L10 NiFe in P4/mmm, Pb substituting for Ni, 1 in 16; r2SCAN; cell parameter a: 2.525 Å; unit-cell edge length c: 3.627 Å; doped-site bond distance d_avg, averaged over the 12 nearest neighbours: 2.659 Å; per-atom volume change ΔV/V0: 3.534 %
V3S5 in P1; r2SCAN (remark: doubtful); cell parameter a: 5.574 Å; lattice constant b: 7.124 Å; unit-cell edge length c: 7.842 Å
LaGa3 in C2/m, Al substituting for Ga (site 3 of 3), 1 in 24; r2SCAN; cell parameter a: 11.52 Å; lattice constant b: 4.274 Å; unit-cell edge length c: 7.305 Å; doped-site bond distance d_avg, averaged over the 5 nearest neighbours: 2.632 Å; per-atom volume change ΔV/V0: 0.145 %
V2Ta3Nb2C7 in R3m, O substituting for C (site 3 of 7), 4.76% O; r2SCAN; cell parameter a: 3.119 Å; unit-cell edge length c: 53.07 Å; doped-site bond distance d_avg, averaged over the 6 nearest neighbours: 2.372 Å; per-atom volume change ΔV/V0: 0.735 %
CaRh2Ge2 in P4/nmm; r2SCAN; cell parameter a: 4.219 Å; unit-cell edge length c: 10.01 Å
PbSnMgSe3 in C2, monoclinic; HSE06; cell parameter a: 7.260 Å; lattice constant b: 12.62 Å; unit-cell edge length c: 4.119 Å; density: 6.272 g/cm^3; average nearest-neighbour interatomic distance: 2.832 Å; average distance between Mg and its 6 nearest neighbours: 2.837 Å
Ti2As, (001) thin film, slab thickness of about 14 Å; PBEsol; cell parameter a: 3.631 Å; average nearest-neighbour interatomic distance: 2.582 Å; thickness d from the bottommost to the topmost atom: 11.50 Å
MgCd4SeTe4 in Cm, P substituting for Te (site 3 of 4), 1 in 12; r2SCAN; cell parameter a: 7.862 Å; lattice constant b: 4.543 Å; unit-cell edge length c: 18.61 Å; doped-site bond distance d_avg, averaged over the 4 nearest neighbours: 2.485 Å; per-atom volume change ΔV/V0: -2.155 %
MgC2 in P4_2/mnm, tetragonal, Se incorporated on the Mg sublattice, substituted fraction x = 1/16; HSE06; cell parameter a: 3.955 Å; unit-cell edge length c: 4.914 Å; doped-site bond distance d_avg, averaged over the 2 nearest neighbours: 2.162 Å; per-atom volume change ΔV/V0: 0.674 %
Sc3Hf2ZrN6 in C2/m; r2SCAN; cell parameter a: 5.535 Å; lattice constant b: 9.586 Å; unit-cell edge length c: 5.543 Å
Nb2AsP in C2, C substituting for P (site 2 of 2), 1 in 9; r2SCAN; cell parameter a: 4.785 Å; lattice constant b: 11.59 Å; unit-cell edge length c: 7.536 Å; doped-site bond distance d_avg, averaged over the 6 nearest neighbours: 2.417 Å; per-atom volume change ΔV/V0: -1.359 %
CsZn4P2As in P4/mmm, tetragonal, B incorporated on the Zn sublattice, substituted fraction x = 1/16; r2SCAN; cell parameter a: 4.106 Å; unit-cell edge length c: 10.36 Å; doped-site bond distance d_avg, averaged over the 8 nearest neighbours: 2.570 Å; per-atom volume change ΔV/V0: -1.294 %